Calculated properties

When Te substituting for Se in Pb5SnS5Se [P3m1] (1 in 4) is calculated with DD-r2SCANH, the calculated largest eigenvalue gap in the neighborhood of the Fermi level is 0.738 eV and the calculated HOMO-LUMO energy gap ΔE_HL is 0.738 eV.
When the Hf(Ti) defect in VTi2O5 [C2/c, No. 15] (1-in-8 replacement) is calculated with r2SCAN, the calculated HOMO-LUMO energy gap ΔE_HL is 0.000 eV.
We ran HSE06 on MnCaCsCl6(100) [C2, No. 5] (d_slab = 13.8 Å) and found that its max. atomic spin moment m_s is 3.850 μ_B.
We ran r2SCAN on the Ga(Sn) defect in SnAu2U [R-3m, No. 166] (1-in-8 replacement) (remark: doubtful: the cells may be in different spin or electronic states, so their differences needn't come from the stated change) and found that its N(E) within ~0.4 eV of E_F is 0.598 states/eV per atom and its max. atomic spin moment m_s is 2.534 μ_B.